Calculated properties

crystal	system	functional	remark	result
Si adatom on the Si-terminated (112) surface of C11b MoSi2	lowest-energy displacement pattern found for the top atoms in the termination's own unit cell	RPBE + transition-state theory with r2SCAN vibrations	the same calculation in r2SCAN missed its lab check on pure metals' adatoms; a lower path may exist; may depend on the cell's size; this form of the face wouldn't be stable in equilibrium	log10 D_defect (cm²/s) at 300 °C, ∥ [11-1] -8.6
Pd monovacancy on the Si termination of MnP-type PdSi(011)	ideal surface with the energetically preferred termination	RPBE + transition-state theory with r2SCAN vibrations	the same calculation in r2SCAN missed its lab check on pure metals' adatoms; its lowest form is Si vacancy plus Si on Pd's site; a lower path may exist; this ideal face wouldn't be stable in equilibrium	log10 D_defect (cm²/s) at 300 °C, ∥ [100] -9.6; common logarithm of the surface mass-transport product δD (cm³/s) for diffusion along [100] in stoichiometric material at 100 °C -25.2; common logarithm of the surface mass-transport product δD (cm³/s) for diffusion along [100] in stoichiometric material at 300 °C -19.5; common logarithm of the surface mass-transport product δD (cm³/s) for diffusion along [100] in stoichiometric material at 400 °C -17.9
Si adatom on Ni/Si-terminated δ-Ni2Si(101)	ideal surface with the energetically preferred termination	PBEsol + transition-state theory with r2SCAN vibrations	the same calculation in r2SCAN missed its lab check on pure metals' adatoms	log10 D_defect (cm²/s) at 300 °C, ∥ [010] -9.7; common logarithm of the surface mass-transport product δD (cm³/s) for diffusion along [010] in stoichiometric material at 100 °C -24.8; common logarithm of the surface mass-transport product δD (cm³/s) for diffusion along [010] in stoichiometric material at 300 °C -19.9; common logarithm of the surface mass-transport product δD (cm³/s) for diffusion along [010] in stoichiometric material at 400 °C -18.6
the W adatom on Si-terminated C11b WSi2(112)	top atoms shifted to the lowest form found in the cut's own cell	PBEsol + transition-state theory with r2SCAN vibrations	the same calculation in r2SCAN missed its lab check on pure metals' adatoms; its lowest form is W on Si's site plus Si adatom; a lower path may exist; may depend on the cell's size; this form of the face wouldn't be stable in equilibrium	lg D_defect (D in cm²/s, 300 °C, ⊥ [11-1]) -13.1